Au4Pd3 in I4/mmm | HSE06 | energy of formation -0.09 eV/atom
SrBa3S4 in P4/mmm | r²SCAN (remark: doubtful) | mean electron mass 0.45 m_e